DFT results

trigonal Ir2P2Sr (P3221, No. 154) by SevenNet-l3i5 (machine-learned potential) → E_form -0.9 eV per atom
tetragonal Ag3Hf2Rh (P4mm, No. 99) by r2SCAN → E_form -0.3 eV per atom
orthorhombic ordered Sn0.125Ge0.25Si0.625 (Pmm2, No. 25), (100) in-plane biaxial strain of -3.6% by r2SCAN → first-shell Ge bond distance (max.) 2.396 Å, lattice strain perpendicular to the (100) planes 2.249 %
hexagonal YAl2 (yttrium dialuminide) (P6/mmm, No. 191) by LDA (remark: doubtful) → N(E) within ~0.2 eV of E_F 0.373 states/eV per atom